Relaxed structures from a DFT study of interstitial Ar in ScAl7N8 (Cm)

They can include metastable forms and reference structures, such as a clean host or a free molecule. Learned potentials proposed many of the starting structures, and made any amorphous part.

A periodic cell (Al28ArN32Sc4, charge -1, atomic moments summing to 0.5 μB), relaxed in r2SCAN with forces of up to 0.36 eV/Å left:
65
Lattice="-5.0116 6.3218 5.4805 5.0116 6.3218 -5.4805 -5.0257 6.3218 -5.484" pbc="T T T"
Sc -0.061 12.662 -10.773
Al 0.064 11.149 -8.328
N -0.393 9.484 -7.58
Al 2.341 9.476 -7.478
Al -2.257 9.5 -7.381
Al -2.446 12.591 -7.268
N -0.557 12.597 -7.241
Ar -4.146 8.565 -5.826
N -2.127 9.542 -5.465
Sc -0.079 9.527 -5.518
N 2.053 9.506 -5.529
Sc -5.008 12.514 -5.489
Al -4.985 15.767 -5.472
N -3.028 15.785 -5.464
N -2.924 12.571 -5.448
N -5.582 14.235 -4.57
Al -2.467 14.174 -4.567
N -0.265 7.726 -4.463
Al -2.173 7.848 -4.517
Al 2.136 7.763 -4.453
N -5.785 10.939 -4.491
Al -2.238 11.097 -4.505
N -5.676 17.208 -4.542
N -0.339 11.25 -4.401
Al -5.008 7.783 -2.859
N -3.081 4.776 -2.8
N -3.008 7.932 -2.793
Al -4.986 10.97 -2.802
N -3.054 11.025 -2.78
N -3.089 14.147 -2.785
Al -4.956 14.17 -2.817
Al -0.022 4.699 -2.738
N 1.929 4.697 -2.704
N 1.867 7.837 -2.566
Al 0.025 7.853 -2.631
Al 0.074 11.109 -2.625
N -5.603 9.405 -1.993
N -0.793 3.167 -1.935
Al -2.519 6.325 -1.882
N -0.647 6.272 -1.927
Al -2.438 9.475 -1.852
N -5.514 12.597 -1.895
N -0.607 12.667 -1.88
Al -7.489 9.438 -1.84
N -0.531 9.482 -1.822
Al -7.418 12.635 -1.833
Al -2.487 12.606 -1.847
Sc -5.012 9.439 -0.052
Al -1.089 3.096 0.024
Al -4.952 6.367 0.022
N -3.042 6.37 -0.032
N -2.957 9.438 -0.036
Al -4.992 12.539 -0.044
N -3.098 12.519 -0.043
N -7.79 12.645 -0.015
Al -2.435 7.909 0.906
Al -2.503 10.99 0.92
Al -7.448 11.075 0.905
Al -2.674 4.826 0.995
N -5.608 7.816 0.975
N -5.574 11.092 0.964
N -1.059 1.591 1.096
Al -5.031 7.891 2.734
N -3.028 7.91 2.728
N -3.057 4.737 2.833

A periodic cell (Al28ArN32Sc4, charge -2), relaxed in r2SCAN with forces of up to 0.13 eV/Å left:
65
Lattice="-5.0116 6.3218 5.4805 5.0116 6.3218 -5.4805 -5.0257 6.3218 -5.484" pbc="T T T"
Al 0.064 11.057 -8.048
Al -2.543 9.484 -7.38
N -0.677 9.472 -7.41
Al -2.477 12.625 -7.354
Al -2.607 15.8 -7.417
N -0.562 12.68 -7.302
N -3.069 12.521 -5.608
N -3.054 15.776 -5.573
Sc 0.048 9.405 -5.498
Al -4.927 9.547 -5.461
N -3.024 9.525 -5.517
N 2.801 6.344 -5.437
N 2.133 9.449 -5.412
Al -2.432 11.106 -4.611
N -0.545 11.131 -4.615
N -0.699 7.789 -4.532
Al 2.77 7.929 -4.518
Al -2.603 7.994 -4.514
N -5.593 10.973 -4.491
Al -2.96 14.112 -4.482
N -5.371 8.105 -4.42
N -1.074 13.929 -4.364
N -4.958 14.252 -4.43
N -5.103 17.34 -4.41
N 1.973 4.74 -2.858
Al 0.092 11.067 -2.871
Al -0.014 4.744 -2.796
Al 0.079 7.83 -2.849
N 1.97 7.845 -2.81
N -3.004 11.066 -2.766
N -3.034 7.949 -2.671
Al -5.008 11.05 -2.745
Al -4.935 7.983 -2.622
Al -4.979 14.199 -2.63
N -3.113 4.701 -2.509
N -3.091 14.212 -2.486
N -0.601 6.333 -2.001
N -5.728 9.51 -1.959
N -0.347 9.46 -2.034
N -0.417 12.614 -2.043
Al -7.607 12.678 -2.001
Al -2.235 9.491 -1.872
N -0.49 3.159 -1.806
Al -2.473 6.327 -1.828
N -5.703 12.626 -1.849
Al -2.289 12.655 -1.848
Al -2.399 3.136 -1.744
Ar -4.056 11.033 -0.294
N -7.919 12.7 -0.06
Sc -0.044 0.1 -0.043
N -2.972 6.319 0.009
Sc -0.097 6.314 -0.029
Al -5.042 6.441 0.037
Al -0.082 9.416 -0.028
N -2.018 9.469 -0.008
Al -5.996 12.555 0.038
Sc -5.724 9.318 0.113
Al -3.045 8.123 0.73
Al -2.432 4.736 0.915
Al -7.962 10.999 1.043
Al -2.013 11.048 0.988
N -6.068 11.09 1.156
Al -5.03 7.917 2.631
N -3.062 4.754 2.667
N -3.11 7.944 2.667

A periodic cell (Al28ArN32Sc4, charge +2), relaxed in r2SCAN with forces of up to 0.29 eV/Å left:
65
Lattice="-5.0116 6.3218 5.4805 5.0116 6.3218 -5.4805 -5.0257 6.3218 -5.484" pbc="T T T"
Al 0.033 11.035 -8.068
N -0.704 9.479 -7.345
Al -2.474 12.638 -7.277
Al -2.57 9.454 -7.237
N -0.571 12.639 -7.247
Al -2.569 15.823 -7.237
N -2.983 12.639 -5.465
N -2.847 6.317 -5.437
Al -0.929 6.317 -5.419
Sc -0.051 9.439 -5.424
Al -5.008 9.509 -5.444
N -3.107 9.488 -5.443
N 2.034 9.468 -5.443
Sc -5.053 12.639 -5.444
Al -0.041 12.638 -5.401
Al -5.008 15.768 -5.443
N -3.107 15.789 -5.443
Sc -5.013 6.317 -5.345
Ar 1.507 6.316 -5.062
Al -2.51 11.053 -4.57
Al -2.51 14.224 -4.57
N -5.694 10.965 -4.497
N -0.64 11.131 -4.459
N -5.694 14.312 -4.497
N -0.752 7.845 -4.408
Al -2.619 7.987 -4.411
N -5.494 8.055 -4.361
N -5.494 17.222 -4.361
Al 2.764 8.304 -4.267
N -3.221 10.976 -2.806
N -3.221 14.301 -2.807
Al -0.034 4.746 -2.691
N 1.906 4.722 -2.673
Al -0.034 7.887 -2.691
N 1.906 7.912 -2.673
Al -5.131 11.008 -2.733
Al 0.037 11.016 -2.729
Al -5.132 14.27 -2.733
N -3.107 4.707 -2.603
Al -4.978 7.92 -2.588
N -3.107 7.927 -2.603
Al -2.83 12.639 -2.204
N -0.64 6.317 -1.893
N -5.715 9.478 -1.865
Al -7.638 12.638 -1.892
N -0.319 12.639 -1.925
Al -2.464 3.106 -1.778
N -0.56 3.141 -1.785
Al -2.524 6.317 -1.784
Al -2.462 9.527 -1.779
N -0.559 9.493 -1.785
N -5.638 12.639 -1.818
N -1.549 12.639 -1.027
N -3.11 6.317 0.039
N -2.977 9.486 0.037
Sc -5.062 9.517 0.056
Al -2.526 4.765 0.928
Al -2.526 7.868 0.927
N -5.652 7.824 1.021
Al -7.631 10.969 1.07
N -5.763 11.11 1.072
Al -2.247 10.651 1.213
N -3.087 4.709 2.739
N -3.087 7.925 2.739
Al -4.975 7.94 2.751

A periodic cell (Al28ArN32Sc4, charge +3, atomic moments summing to 0.7 μB), relaxed in r2SCAN with forces of up to 0.48 eV/Å left:
65
Lattice="-5.0116 6.3218 5.4805 5.0116 6.3218 -5.4805 -5.0257 6.3218 -5.484" pbc="T T T"
Al 0.023 11.054 -8.09
N -0.727 9.502 -7.368
Al -2.483 12.639 -7.253
N -0.583 12.638 -7.254
Al -2.586 9.455 -7.205
Al -2.585 15.822 -7.205
N -2.813 6.317 -5.453
Sc -4.974 6.317 -5.358
Al -0.876 6.317 -5.41
Sc -0.053 9.446 -5.448
Al -5.012 9.5 -5.447
N -3.11 9.48 -5.417
N 2.03 9.477 -5.439
Sc -5.055 12.638 -5.442
N -2.987 12.639 -5.436
Al -0.05 12.638 -5.414
Al -5.012 15.778 -5.447
N -3.11 15.797 -5.417
Ar 1.625 6.317 -5.026
N -5.701 10.953 -4.501
Al -2.51 11.055 -4.543
N -0.639 11.131 -4.463
Al -2.51 14.223 -4.543
N -5.7 14.324 -4.502
N -0.716 7.846 -4.413
N -5.537 8.02 -4.4
Al -2.582 7.985 -4.41
N -5.537 17.257 -4.4
Al 2.75 8.381 -4.193
Al -5.135 10.964 -2.75
N -3.225 10.953 -2.777
Al 0.051 10.988 -2.763
Al -5.135 14.314 -2.75
N -3.225 14.324 -2.777
Al -0.033 4.748 -2.682
Al -0.034 7.884 -2.682
N -3.116 4.719 -2.621
N 1.89 4.716 -2.636
Al -4.989 7.9 -2.61
N -3.117 7.915 -2.621
N 1.889 7.918 -2.636
Al -3.082 12.638 -2.146
N -0.648 6.316 -1.888
N -5.738 9.453 -1.888
Al -7.6 12.638 -1.89
N -0.313 12.639 -1.933
Al -2.47 3.135 -1.778
N -0.564 3.13 -1.787
Al -2.53 6.317 -1.787
Al -2.469 9.498 -1.779
N -0.563 9.503 -1.787
N -5.512 12.639 -1.81
N -1.502 12.638 -1.217
N -3.12 6.317 0.032
Sc -5.064 9.509 0.033
N -2.982 9.478 0.042
Al -2.531 4.779 0.918
Al -2.53 7.854 0.918
N -5.65 7.824 1.017
Al -7.593 10.971 1.07
N -5.727 11.109 1.067
Al -2.262 10.575 1.287
N -3.078 4.72 2.748
N -3.078 7.913 2.749
Al -4.961 7.967 2.717

A periodic cell (Al28ArN32Sc4, charge +3, atomic moments summing to 0.7 μB), relaxed in r2SCAN with forces of up to 0.28 eV/Å left:
65
Lattice="-5.0116 6.3218 5.4805 5.0116 6.3218 -5.4805 -5.0257 6.3218 -5.484" pbc="T T T"
Al 0.003 11.04 -8.199
Al -2.64 9.481 -7.587
N -0.738 9.484 -7.355
Al -2.371 12.633 -7.251
N -0.479 12.605 -7.261
Al 0.114 6.338 -5.481
Sc -4.974 6.374 -5.454
Sc 0.159 9.483 -5.501
N 2.365 9.482 -5.466
Sc -4.976 12.589 -5.454
N -2.907 6.333 -5.428
N 2.018 6.33 -5.418
N -2.908 12.632 -5.43
Al -4.953 15.805 -5.432
N -3.016 15.803 -5.448
Ar -2.83 9.488 -4.968
N -5.54 14.299 -4.497
Al -2.491 14.263 -4.543
N -5.541 17.31 -4.496
N -0.395 7.837 -4.437
Al 2.532 7.804 -4.389
N -0.395 11.127 -4.437
N -5.642 7.902 -4.32
N -5.642 11.059 -4.32
Al -2.125 7.353 -4.149
Al -2.122 11.622 -4.145
Al 0.09 4.904 -2.873
N 1.971 4.835 -2.788
N -3.085 4.722 -2.707
Al -5.01 14.248 -2.718
N -3.087 14.244 -2.706
Al -4.918 7.886 -2.628
N -3.006 7.858 -2.611
Al 0.127 7.923 -2.621
N 1.994 7.892 -2.604
Al 0.125 11.041 -2.62
Al -4.92 11.076 -2.626
N -3.008 11.106 -2.613
N -0.52 3.163 -2.253
Al -2.438 3.161 -1.92
N -0.619 6.323 -1.932
N -5.538 9.48 -1.856
N -0.619 12.643 -1.931
Al -7.428 9.483 -1.777
Al -2.388 9.483 -1.757
N -0.489 9.482 -1.77
Al -7.383 12.652 -1.77
N -5.491 12.681 -1.781
Al -2.493 6.252 -1.724
Al -2.493 12.712 -1.727
N 0.428 3.157 -1.193
Al -4.897 6.304 0
N -2.915 9.482 0.049
N -2.995 6.312 0.065
Sc -4.992 9.482 0.095
Al -0.667 3.159 0.321
N -5.634 7.72 0.929
Al -2.383 7.9 0.914
Al -7.502 11.022 0.936
Al -2.384 11.065 0.914
N -5.634 11.244 0.929
Al -2.479 4.837 1.092
Al -4.922 7.74 2.609
N -3.041 7.806 2.691
N -3.019 4.752 2.877

A periodic cell (Al28ArN32Sc4, charge -1, atomic moments summing to 0.5 μB), relaxed in r2SCAN with forces of up to 0.39 eV/Å left:
65
Lattice="-5.0116 6.3218 5.4805 5.0116 6.3218 -5.4805 -5.0257 6.3218 -5.484" pbc="T T T"
Al -0.015 11.08 -8.201
Al -2.666 12.667 -7.454
N -0.787 12.677 -7.39
Al -2.482 9.475 -7.305
N -0.601 9.535 -7.334
Al -4.991 9.405 -5.502
N -3.098 9.385 -5.504
N 2.253 9.514 -5.467
N -2.955 12.699 -5.505
N -3.036 15.885 -5.488
Al 0.045 6.314 -5.443
N 2.002 6.333 -5.437
Al -1.087 12.606 -5.433
Al -4.947 15.878 -5.434
Sc -0.044 9.531 -5.264
N -0.645 7.755 -4.514
Al -2.497 7.862 -4.536
Al 2.594 7.942 -4.547
N -5.569 7.96 -4.49
Al -2.668 14.341 -4.461
N -5.602 17.328 -4.48
N -5.268 10.916 -4.441
Al -2.879 10.951 -4.431
N -1.062 11.101 -4.361
N -5.349 14.442 -4.376
Al 0.076 4.719 -2.79
N 1.943 4.694 -2.758
Al 0.085 8.019 -2.821
N 1.952 7.967 -2.773
Al 0.02 10.973 -2.833
N -3.023 4.782 -2.726
Al -5.027 7.888 -2.713
N -3.076 7.887 -2.679
Al -4.982 11.046 -2.607
Al -4.931 14.3 -2.602
N -3.05 14.251 -2.622
N -3.14 11.027 -2.542
N -0.372 6.354 -2.073
N -0.573 12.594 -1.966
N -0.482 3.144 -1.871
Al -2.236 6.368 -1.871
Al -7.524 9.515 -1.858
N -5.652 9.463 -1.904
Al -2.386 3.184 -1.804
Al -2.426 9.46 -1.759
Al -2.459 12.627 -1.813
Al -7.443 12.667 -1.829
N -5.536 12.674 -1.797
N -0.537 9.467 -1.733
Ar -4.129 5.434 -0.3
N -2.108 6.408 0.045
Sc -0.06 6.399 -0.01
Sc -4.991 9.383 0.017
N -7.962 12.631 -0.012
N -2.907 9.44 0.061
Al -2.447 11.043 0.94
Al -7.442 11.102 0.932
N -5.563 11.103 0.938
Al -2.152 4.715 0.993
N -5.768 7.807 1.017
Al -2.22 7.965 1.002
N -2.988 4.801 2.717
Al -4.969 7.838 2.706
N -3.036 7.894 2.728
Sc -4.994 6.307 5.455

A periodic cell (Al28ArN32Sc4), relaxed in r2SCAN with forces of up to 0.24 eV/Å left:
65
Lattice="-5.0116 6.3218 5.4805 5.0116 6.3218 -5.4805 -5.0257 6.3218 -5.484" pbc="T T T"
Sc -0.037 12.62 -10.895
Al 0.006 10.994 -8.281
N -0.642 9.42 -7.48
N -0.545 12.641 -7.492
Al -2.402 12.645 -7.446
Al -2.569 9.461 -7.34
Al -0.378 12.535 -5.557
N -2.561 12.575 -5.557
N -2.702 16.015 -5.59
N -2.975 6.394 -5.475
N -3.061 9.51 -5.461
Sc -0.002 9.493 -5.51
Sc -4.681 12.658 -5.54
Al -4.671 15.863 -5.502
N 1.993 6.315 -5.416
Al 0.055 6.392 -5.445
N 2.06 9.524 -5.441
Al -5.012 9.559 -5.435
N -5.635 17.167 -4.555
Al -2.474 7.937 -4.535
N -0.59 7.862 -4.482
Al 2.544 7.943 -4.548
N -5.617 8.039 -4.543
Al -2.43 11.007 -4.488
N -5.621 11.122 -4.548
Al -2.494 14.263 -4.499
N -4.32 14.362 -4.508
N -0.601 11.061 -4.42
Al -4.962 7.949 -2.796
Al -4.991 11.125 -2.786
N -3.096 4.737 -2.746
Al 0.023 4.829 -2.703
N 1.926 4.751 -2.735
N -3.068 7.943 -2.728
Al -0.013 7.917 -2.709
N 1.911 7.917 -2.73
N -3.087 11.078 -2.713
Al 0.046 11.068 -2.7
Al -4.684 14.271 -2.688
N -2.771 14.256 -2.512
N -5.625 9.525 -2.098
Al -7.476 9.549 -1.984
N -0.663 6.376 -1.851
N -0.61 12.576 -1.855
N -0.532 3.285 -1.768
Al -2.596 6.341 -1.8
Al -2.501 9.491 -1.758
Al -2.458 12.595 -1.752
Al -7.501 12.716 -1.828
N -5.518 12.721 -1.841
Al -2.397 3.26 -1.75
N -0.52 9.485 -1.746
N -3.418 6.232 -0.075
Sc -5.375 9.651 -0.091
N -3.265 9.502 -0.023
Al -2.535 4.825 0.896
Ar -1.537 7.716 0.939
Al -3.636 7.854 0.924
Al -2.534 10.966 0.92
N -5.533 7.852 1.008
Al -7.432 11.224 0.97
N -5.584 11.303 1.046
N -3.066 4.825 2.723
N -3.32 7.91 2.839
Al -5.219 7.921 2.926

A periodic cell (Al28ArN32Sc4, charge -2), relaxed in r2SCAN with forces of up to 0.30 eV/Å left:
65
Lattice="-5.0116 6.3218 5.4805 5.0116 6.3218 -5.4805 -5.0257 6.3218 -5.484" pbc="T T T"
Al -0.073 10.989 -8.294
N -0.612 9.375 -7.485
N -0.635 12.63 -7.495
Al -2.528 9.412 -7.371
Al -2.605 12.539 -7.384
Sc -4.697 12.637 -5.68
N -2.94 6.39 -5.468
N -3.029 9.508 -5.473
Sc 0.003 9.49 -5.512
N 2.058 9.536 -5.456
Al -4.987 9.591 -5.46
Al -0.453 12.549 -5.539
Al -4.633 15.859 -5.513
Sc -5.016 6.316 -5.421
N 2.009 6.308 -5.427
Al 0.071 6.383 -5.418
N -2.452 12.607 -5.441
Al 2.547 7.952 -4.551
N -5.621 8.059 -4.572
N -5.589 17.173 -4.611
Al -2.472 7.941 -4.527
N -0.585 7.863 -4.478
Al -2.42 11.019 -4.477
N -5.625 11.117 -4.547
Al -2.482 14.257 -4.482
N -4.297 14.374 -4.522
N -0.585 11.033 -4.401
N 2.093 4.587 -2.869
Al -5.049 7.941 -2.799
N -3.166 7.965 -2.771
N 1.918 7.956 -2.756
Al -4.985 11.119 -2.798
N -3.165 4.733 -2.746
Al -0.022 7.874 -2.684
N -3.081 11.069 -2.703
Al 0.057 11.06 -2.695
Al -4.656 14.258 -2.712
Al 0.167 4.966 -2.548
N -2.755 14.262 -2.497
N -5.626 9.539 -2.082
Al -7.466 9.55 -1.983
N -0.601 12.579 -1.857
Al -2.386 3.288 -1.761
N -0.521 3.306 -1.776
Al -2.747 6.366 -1.801
N -0.933 6.471 -1.843
Al -2.505 9.457 -1.788
N -0.516 9.487 -1.753
Al -2.447 12.594 -1.758
Al -7.479 12.699 -1.82
N -5.5 12.706 -1.831
N -3.485 6.233 -0.051
N -3.255 9.473 -0.07
N -7.681 9.728 -0.103
Sc -5.36 9.684 -0.057
Al -2.536 4.833 0.889
Ar -1.53 7.708 0.945
Al -3.635 7.853 0.926
Al -2.477 10.92 0.85
N -5.514 7.903 1.037
Al -7.393 11.238 1.023
N -5.534 11.32 1.134
N -3.057 4.829 2.727
Al -5.213 7.943 2.934
N -3.314 7.868 2.852

A periodic cell (Al28ArN32Sc4, charge +1, atomic moments summing to 0.8 μB), relaxed in r2SCAN with forces of up to 0.20 eV/Å left:
65
Lattice="-5.0116 6.3218 5.4805 5.0116 6.3218 -5.4805 -5.0257 6.3218 -5.484" pbc="T T T"
Al 0.027 11.023 -8.082
N -0.66 9.452 -7.361
Al -2.537 9.489 -7.308
Al -2.478 12.638 -7.303
N -0.571 12.639 -7.279
Al -2.536 15.788 -7.308
Al -4.981 9.561 -5.462
N -3.098 9.568 -5.49
Sc -5.041 12.639 -5.463
N -2.972 12.639 -5.48
Al -4.981 15.717 -5.461
N -3.097 15.709 -5.49
Al -1.102 6.317 -5.411
Sc -0.035 9.399 -5.429
N 2.09 9.415 -5.44
Ar 0.964 6.318 -4.812
Al 2.833 8.013 -4.48
N -5.639 10.985 -4.462
Al -2.478 11.089 -4.547
N -0.598 11.126 -4.513
Al -2.478 14.188 -4.546
N -5.639 14.292 -4.462
N -0.926 7.897 -4.402
Al -2.778 8.039 -4.428
N -5.34 8.06 -4.421
N -5.34 17.217 -4.421
N 1.947 4.744 -2.769
N 1.947 7.89 -2.769
Al 0.035 11.03 -2.767
Al -0.049 4.73 -2.727
Al -0.048 7.903 -2.727
Al -5.035 11.069 -2.692
N -3.094 11.071 -2.71
Al -5.035 14.208 -2.691
N -3.094 14.206 -2.71
N -3.124 4.703 -2.579
Al -4.985 7.932 -2.602
N -3.124 7.931 -2.579
Al -7.628 12.638 -1.971
Al -2.35 12.638 -1.962
N -0.473 12.639 -2.018
N -0.618 6.317 -1.928
N -5.671 9.504 -1.88
Al -2.453 3.123 -1.781
N -0.544 3.142 -1.799
Al -2.511 6.317 -1.794
Al -2.452 9.51 -1.782
N -0.543 9.491 -1.799
N -5.709 12.639 -1.797
N -2.116 12.638 -0.086
Al -5.002 6.317 0.044
N -3.051 6.317 0.046
N -2.921 9.54 0.04
Sc -10.028 12.638 -0.003
N -7.968 12.638 -0.01
Sc -5.046 9.556 0.052
Al -2.484 4.712 0.939
Al -2.484 7.921 0.939
N -5.61 7.83 0.967
Al -2.179 10.942 1.001
Al -7.79 10.916 1.052
N -5.937 11.059 1.078
N -3.102 4.698 2.73
Al -4.976 7.926 2.714
N -3.102 7.935 2.73

A periodic cell (Al56ArN64Sc8), relaxed in r2SCAN:
129
Lattice="-10.0372 -6.3218 -0.0035 10.0372 -6.3218 0.0035 0.0141 -6.3218 10.9645" pbc="T T T"
Sc -0.01 -12.634 0.002
Sc -5.028 -9.474 0.002
Al 0.021 -9.475 0.033
N 1.984 -9.475 0.029
Sc 5.015 -9.477 0.017
N -7.97 -6.326 0.003
Al -4.978 -6.326 0.024
N -3.044 -6.313 0.021
Sc 0.007 -6.32 0.011
N 2.079 -6.31 0.019
Al 5.06 -6.317 0.047
N 7 -6.32 0.026
N -2.955 -3.155 0.018
Al 0.034 -3.152 0.046
N 1.993 -3.15 0.042
Al 2.54 -11.083 0.932
Al -2.483 -11.045 0.941
Al -7.458 -7.878 0.95
Al -2.488 -7.91 0.938
Al 2.554 -7.871 0.941
Al -2.452 -4.724 0.949
N -0.607 -10.961 0.978
N -0.614 -7.992 0.978
Al 7.569 -7.911 0.964
N -5.579 -7.799 1.003
N 4.436 -7.797 0.998
N -5.617 -4.845 0.97
N 4.458 -4.827 1.003
N -0.57 -4.651 0.982
Al 2.578 -4.75 0.956
N -0.584 -1.656 0.988
Al -0.024 -11.063 2.733
N 1.869 -11.084 2.721
Al -9.926 -7.891 2.717
N -8.037 -7.888 2.749
Al -0.026 -7.885 2.73
N 1.86 -7.857 2.718
Al -5.022 -4.734 2.718
N -3.054 -4.709 2.75
Al 0.106 -4.731 2.724
Al -4.983 -11.08 2.766
N -3.07 -11.082 2.765
Al -4.984 -7.867 2.771
N -3.071 -7.875 2.763
Al 5.023 -7.902 2.764
N 6.956 -7.922 2.792
N 1.999 -4.737 2.756
N -0.621 -9.475 3.538
Al 2.388 -9.464 3.493
N 4.229 -9.445 3.543
N -0.419 -3.148 3.454
Al 2.524 -12.629 3.647
Al -2.519 -9.477 3.645
Al 7.78 -9.442 3.622
N -5.625 -6.291 3.584
Al 2.53 -6.321 3.642
N 4.415 -6.33 3.575
Al -2.439 -12.661 3.669
N -0.528 -12.652 3.66
Al -7.453 -9.476 3.672
N -5.52 -9.476 3.667
Al -2.431 -6.302 3.667
N -0.519 -6.297 3.662
Ar 5.907 -10.393 5.069
Sc -0.048 -15.77 5.503
N -2.902 -12.653 5.504
N 1.959 -12.672 5.474
Al 0.047 -12.627 5.498
N -7.927 -9.484 5.486
Al -4.987 -9.497 5.517
N -3.009 -9.486 5.507
Sc -0.01 -9.469 5.47
N 2.101 -9.478 5.481
Al 4.003 -9.521 5.526
N 7.885 -9.407 5.532
Sc 5.052 -6.388 5.507
N -2.883 -6.323 5.518
Al 0.07 -6.33 5.498
N 1.994 -6.31 5.482
Sc 4.993 -12.638 5.559
Al 2.539 -14.258 6.438
Al -2.451 -11.075 6.434
Al -7.477 -11.033 6.423
Al -2.444 -7.89 6.435
Al -2.266 -14.17 6.464
Al 2.322 -11.186 6.548
N -0.543 -11.123 6.484
Al 7.827 -11.082 6.477
N -5.571 -11.012 6.462
N -5.594 -8.011 6.486
N 4.31 -8.011 6.503
N -0.544 -7.822 6.482
Al 2.433 -7.8 6.511
N -0.374 -4.901 6.533
N -0.402 -14.02 6.561
N 4.128 -11.069 6.619
N -3.067 -14.241 8.214
Al -4.97 -11.057 8.227
N -3.056 -11.047 8.244
Al 5.019 -11.045 8.243
N 6.956 -11.037 8.194
Al -4.976 -7.923 8.244
N -3.065 -7.912 8.244
Al 5.059 -7.949 8.218
Al 0.103 -14.179 8.288
N 2.002 -14.203 8.285
Al -9.918 -11.089 8.274
N -8.024 -11.078 8.271
Al -0.033 -11.076 8.291
N 1.845 -11.088 8.347
Al 0.001 -7.875 8.266
N 1.902 -7.873 8.296
N -5.601 -9.494 9.042
N 4.379 -9.482 9.041
N -0.637 -6.305 9.046
Al -2.419 -15.802 9.12
N -0.491 -15.803 9.147
Al 2.558 -15.802 9.147
N -5.511 -12.666 9.139
Al -2.522 -12.654 9.135
N -0.65 -12.648 9.071
Al 7.519 -12.628 9.128
Al -7.421 -12.642 9.167
Al 2.607 -12.64 9.18
N 4.523 -12.643 9.175
Al -2.45 -9.474 9.161
N -0.545 -9.464 9.173
Al 2.491 -9.483 9.153
N -2.947 -15.802 10.947

A periodic cell (Al56ArN64Sc8, charge +2), relaxed in r2SCAN:
129
Lattice="-10.0372 -6.3218 -0.0035 10.0372 -6.3218 0.0035 0.0141 -6.3218 10.9645" pbc="T T T"
Sc -5.019 -9.473 0.011
N -2.955 -9.469 -0.001
Al 0.018 -9.476 0.025
Al -4.989 -6.322 0.033
N -3.035 -6.322 0.017
Al 5.051 -6.322 0.041
N 7.001 -6.322 0.018
Sc -5.019 -3.169 0.011
N -2.955 -3.174 -0.002
Al 0.018 -3.167 0.024
Al -2.485 -11.038 0.919
Al 2.537 -11.037 0.861
Al -7.5 -7.928 0.857
Al -2.454 -7.909 0.941
Al 2.542 -7.881 0.935
Al 7.553 -7.928 0.922
Al 2.542 -4.763 0.935
Al -2.453 -4.734 0.941
N -0.613 -10.965 0.968
N -0.575 -7.991 0.987
N -5.621 -7.803 1.002
N 4.423 -7.812 0.984
N -5.62 -4.839 1.001
N 4.423 -4.831 0.983
N -0.575 -4.652 0.986
N -0.613 -1.678 0.967
N 1.878 -11.003 2.645
N -8.158 -7.963 2.642
N -3.114 -11.047 2.728
Al -0.027 -11.03 2.72
Al -4.949 -7.927 2.741
N -3.064 -7.885 2.748
Al 0.042 -7.917 2.743
Al 5.019 -7.895 2.738
N 6.923 -7.919 2.731
N -3.064 -4.758 2.747
Al -4.949 -4.716 2.74
Al 0.042 -4.727 2.743
Al 5.019 -4.748 2.738
Al -0.027 -1.613 2.72
N 1.952 -7.922 2.752
N 1.953 -4.721 2.752
Al 2.479 -12.643 3.164
Al -2.543 -12.644 3.511
N -5.564 -6.321 3.532
N -0.616 -12.644 3.625
Al -7.454 -9.465 3.633
Al -2.501 -9.471 3.629
N -0.623 -9.479 3.553
Al 2.583 -9.502 3.635
Al 7.537 -9.494 3.632
N -0.501 -6.321 3.645
Al 2.512 -6.322 3.63
N 4.409 -6.322 3.556
N -0.623 -3.164 3.552
N -5.545 -9.472 3.665
N 4.492 -9.493 3.668
Al -2.417 -6.321 3.654
N 3.37 -12.638 4.659
Sc 0.002 -15.78 5.484
Sc -4.976 -12.643 5.469
N -2.846 -12.644 5.464
Al -0.908 -12.644 5.497
N -7.94 -9.498 5.471
Al -4.939 -9.496 5.489
N -3.034 -9.454 5.475
Sc 0.002 -9.507 5.484
N 2.098 -9.469 5.474
Al 5.098 -9.469 5.492
N 7.003 -9.511 5.478
N -2.859 -6.322 5.477
Al 0.025 -6.322 5.492
N 1.99 -6.323 5.478
Sc 5.092 -12.644 5.606
Ar 1.417 -12.648 5.91
Al -7.476 -11.097 6.406
Al 7.612 -11.086 6.435
Al -2.425 -7.879 6.431
Al 2.562 -7.87 6.41
Al -2.577 -14.329 6.498
N -0.725 -14.18 6.503
N -0.724 -11.107 6.502
N -5.575 -10.984 6.461
Al -2.576 -10.958 6.498
N 4.463 -7.981 6.464
N -0.543 -7.825 6.459
N -0.543 -4.818 6.459
Al 2.809 -14.561 6.579
N 4.598 -10.903 6.567
Al 2.81 -10.732 6.573
N -5.442 -8.062 6.563
Al 0.017 -14.215 8.222
N 1.963 -14.227 8.212
Al -9.985 -11.077 8.221
N -8.072 -11.073 8.219
Al 0.018 -11.073 8.221
N 1.964 -11.062 8.21
Al 0.053 -7.888 8.224
N 1.966 -7.893 8.223
N -3.117 -14.248 8.28
Al -5.014 -11.047 8.255
N -3.117 -11.039 8.28
Al 5.143 -11.028 8.317
N 7.027 -11.047 8.263
Al -4.894 -7.937 8.313
N -3.01 -7.918 8.259
Al 5.023 -7.918 8.258
N -0.617 -12.644 9.006
N -0.584 -6.322 9.019
N -0.5 -15.799 9.142
Al 2.508 -15.815 9.148
Al -7.455 -12.644 9.127
Al -2.513 -12.644 9.129
Al 2.618 -12.644 9.133
Al 7.579 -12.644 9.139
N -5.651 -9.483 9.052
N -0.498 -9.488 9.141
Al 2.508 -9.474 9.146
N 4.387 -9.482 9.056
Al -2.411 -15.802 9.161
N -5.548 -12.643 9.155
N 4.534 -12.644 9.154
Al -2.41 -9.486 9.16
N -7.966 -12.644 10.945
N 2.078 -12.644 10.939
N 1.979 -15.782 10.959
Sc 0.007 -12.644 10.951
Sc 10.031 -12.643 10.964
N 1.98 -9.505 10.959
